Simulation summary

Q: What does HSE06 ΔSCF on r2SCAN+rVV10 geometries give for a surface Hf atom (bonded to 6 O, and to N of the adsorbate; 1.8 Å below the adsorbate-free surface's top heavy atom; one of 2 alike) beside the adsorbed product of the step O-H* + Zr(NMe2)4 → O-Zr(NMe2)3* + HNMe2 on hydroxyl-covered monoclinic HfO$_{2}$(-111) with OH densities of 2.3 nm⁻² (terminal) and 2.3 nm⁻² (bridging) (0.76 nm⁻² coverage) (remark: its lab check passed, but had no case like this; the product may have lower forms; less sure for a transition metal in a compound)?
A: The core-level Hf 4f7/2 binding-energy shift (relative to the substrate's own line) is -0.01 eV.